First-principles data

[GAM] rhombohedral ordered Sn0.25Si0.25Ge0.5 in R3m, rhombohedral, biaxially strained by +3% in the (0001) plane: electronic density of states near the Fermi level (within about 0.2 eV) = 0.072 states/eV per atom, energy relative to the unstrained structure = 16.59 meV per atom, average in-plane stress (σxx + σyy)/2 (tensile > 0) = 3.355 GPa
[PBEsol+D3(BJ)] monoclinic GeP in C2/m, monoclinic: average volume per atom = 20.1 Å3/atom
[PBEsol] rhombohedral indium lead antimonide InPbSb2 in R-3m, rhombohedral: average volume per atom = 29.0 Å3/atom
[r2SCAN+D3(BJ)-ATM] SrMgOTe in P63mc: ε(0) = 9.3